Au7CuAl2 in I4/mmm, (100) surface, 4.1 Å film; PBEsol; near-Fermi-level density of states (DOS, window half-width ≈ 0.2 eV) 0.363 states/eV per atom
Ag1 Ba5 Zn4 in P4/mmm, tetragonal, (101) facet, t_film = 11.8 Å; BEEF-vdW; near-Fermi-level density of states (DOS, window half-width ≈ 0.2 eV) 0.929 states/eV per atom
Co3 Fe5 in I4/mmm, tetragonal; r2SCAN; near-Fermi-level density of states (DOS, window half-width ≈ 0.2 eV) 0.278 states/eV per atom; spin polarisation of the electronic states near the Fermi level -4.62 %; largest on-site spin moment 2.957 μB
Sb1 V1 Zr1 in I4/mmm, tetragonal; r2SCAN; near-Fermi-level density of states (DOS, window half-width ≈ 0.2 eV) 0.561 states/eV per atom
Cu1 Mo1 Ti2 in Fm-3m, cubic, (110) facet, t_film = 6.5 Å; rev-vdW-DF2; near-Fermi-level density of states (DOS, window half-width ≈ 0.2 eV) 1.060 states/eV per atom
Rh2AsBi in P21/c, (010) surface, 9.8 Å film; r2SCAN+SOC; near-Fermi-level density of states (DOS, window half-width ≈ 0.2 eV) 0.409 states/eV per atom
SrMg5In6, (010) film, about 7 Å thick ({110} on the underlying tetragonal axes), with Sn for the outermost In; PBEsol (remark: doubtful); near-Fermi-level density of states (DOS, window half-width ≈ 0.2 eV) 0.548 states/eV per atom
Co3 Fe2 Mn1 in Cmmm, orthorhombic; SOGGA; near-Fermi-level density of states (DOS, window half-width ≈ 0.2 eV) 1.214 states/eV per atom; spin polarisation of the electronic states near the Fermi level -14.08 %; largest on-site spin moment 2.534 μB
Ge1 Ir1 Sr2 in Amm2, orthorhombic; r2SCAN; near-Fermi-level density of states (DOS, window half-width ≈ 0.2 eV) 0.487 states/eV per atom; mean carrier speed at the Fermi energy 4.638 10⁵ m/s
Au1 In1 Zr1 in P-62m, hexagonal, (10-10) facet, t_film = 12.4 Å; HSE06; near-Fermi-level density of states (DOS, window half-width ≈ 0.2 eV) 0.575 states/eV per atom
C2 Nb1 Sc1 in P63/mmc, hexagonal, (11-20) facet, t_film = 4.8 Å; PBEsol; near-Fermi-level density of states (DOS, window half-width ≈ 0.2 eV) 0.510 states/eV per atom
Sc2AsTe in R-3m, (11-20) surface, 13.8 Å film; PBEsol; near-Fermi-level density of states (DOS, window half-width ≈ 0.2 eV) 0.517 states/eV per atom
Ta2Rh2In, (001) film, about 8 Å thick (on the ordered crystal's own axes), with Nb for the outermost Ta; MS-PBEl; near-Fermi-level density of states (DOS, window half-width ≈ 0.2 eV) 1.054 states/eV per atom
Mo1 Re1 S6 Ti1 in Cm, monoclinic, freestanding sheet, 1-layer slab; HSEsol; near-Fermi-level density of states (DOS, window half-width ≈ 0.2 eV) 0.109 states/eV per atom
ordered Mg0.8Zn0.2Y in P4/mmm, tetragonal, (110) facet, t_film = 10.3 Å; r2SCAN; near-Fermi-level density of states (DOS, window half-width ≈ 0.2 eV) 1.248 states/eV per atom
Pt1 Ta5 in C2/m, monoclinic, (110) facet, t_film = 12.7 Å; PBEsol; near-Fermi-level density of states (DOS, window half-width ≈ 0.2 eV) 0.761 states/eV per atom
Pt2SnBi, (001) film, about 15 Å thick ({10-10} on the underlying hexagonal axes); N12 (remark: doubtful); near-Fermi-level density of states (DOS, window half-width ≈ 0.2 eV) 0.460 states/eV per atom
As1 Co1 Nb1 in Pnma, orthorhombic, (010) facet, t_film = 7.4 Å; PBEsol; near-Fermi-level density of states (DOS, window half-width ≈ 0.2 eV) 1.027 states/eV per atom
HfCoNiGa in F-43m, (110) surface, 6.3 Å film; r2SCAN+rVV10; near-Fermi-level density of states (DOS, window half-width ≈ 0.2 eV) 0.403 states/eV per atom; spin polarisation of the electronic states near the Fermi level -3.23 %; largest on-site spin moment 1.464 μB
Au1 Bi2 F12 in P-1, triclinic, freestanding sheet, 1-layer slab; HISS+SOC; near-Fermi-level density of states (DOS, window half-width ≈ 0.2 eV) 0.201 states/eV per atom
Au1 Pt2 Sr6 in P-31m, trigonal; r2SCAN+SOC; near-Fermi-level density of states (DOS, window half-width ≈ 0.2 eV) 0.488 states/eV per atom
TiNb3Ga2 in Cmmm; vdW-DF2; near-Fermi-level density of states (DOS, window half-width ≈ 0.2 eV) 0.772 states/eV per atom
Ca2Rh6B in Fm-3m, (111) surface, 14.0 Å film; r2SCAN+rVV10; near-Fermi-level density of states (DOS, window half-width ≈ 0.2 eV) 0.694 states/eV per atom
Pd2 S1 Se1 Te2 in P3m1, trigonal, freestanding sheet, 3 ML; r2SCAN+D3(BJ); near-Fermi-level density of states (DOS, window half-width ≈ 0.2 eV) 0.374 states/eV per atom
Y2 Zn3 Zr1 in P-3m1, trigonal, (10-10) facet, t_film = 4.2 Å; r2SCAN; near-Fermi-level density of states (DOS, window half-width ≈ 0.2 eV) 1.127 states/eV per atom
LuZn2 in Imma, (110) surface, 9.1 Å film; PBEsol; near-Fermi-level density of states (DOS, window half-width ≈ 0.2 eV) 0.661 states/eV per atom
Cu1 Ge1 in P63/mmc, hexagonal; LDA; near-Fermi-level density of states (DOS, window half-width ≈ 0.2 eV) 0.336 states/eV per atom; mean carrier speed at the Fermi energy 11.05 10⁵ m/s
Al2 Cu2 Ni1, (0001) slab, ca. 10 Å thick, in the ordered crystal's own setting, outermost Al sites occupied by Mn; r2SCAN; near-Fermi-level density of states (DOS, window half-width ≈ 0.2 eV) 0.757 states/eV per atom; spin polarisation of the electronic states near the Fermi level -52.31 %; largest on-site spin moment 3.913 μB
Sc2GeS in R-3m, (10-10) surface, 6.4 Å film; HISS+SOC; near-Fermi-level density of states (DOS, window half-width ≈ 0.2 eV) 0.381 states/eV per atom
ZrSbSe in Immm, (100) surface, 3.8 Å film; TASK; near-Fermi-level density of states (DOS, window half-width ≈ 0.2 eV) 0.104 states/eV per atom
Al3 Rh1 Ru3 Ti1 in P4mm, tetragonal, (110) facet, t_film = 6.4 Å; PBEsol; near-Fermi-level density of states (DOS, window half-width ≈ 0.2 eV) 0.907 states/eV per atom
Al1 As3 Ga5 N3 in P31m, trigonal, (10-10) facet, t_film = 16.0 Å; r2SCAN; near-Fermi-level density of states (DOS, window half-width ≈ 0.2 eV) 0.033 states/eV per atom